First-principles data

## YCuSe2 in C2/m, no. 12, Se vacancy (V_Se), Wyckoff 4i, at 0.38 0 0.71 in direct coordinates
r2SCAN with HSE06 band edges results
remark: further charges may be stable
transition level above valence band (+2/0): 0.79 eV
transition level below conduction band (+2/0): 1.18 eV

## diopside-type CaMgGe2O6, substitutional Li impurity at the Ca site (Li_Ca)
HSE06 hybrid DFT results
transition level above valence band (0/-1): 0.81 eV
transition level below conduction band (0/-1): 4.37 eV

## indium gallium zinc oxide in P2/m, no. 10, substitutional N impurity at the O site (N_O), atomically ordered alloy
PBE0 results
remark: N_O(+4) may not be converged
transition level above valence band (+4/0): 1.43 eV

## RbAg3S2 in C2/m, No. 12, dysprosium atom occupying a silver lattice site, crystallographic site 4i, (x, y, z) = (0.4, 0, 0.35)
r2SCAN with HSE06 band edges results
remark: further charges may be stable; 4f levels left out
transition level above valence band (+2/+1): 1.06 eV
transition level below conduction band (+2/+1): 0.08 eV
transition level above valence band (+1/0): 1.12 eV
transition level below conduction band (+1/0): 0.02 eV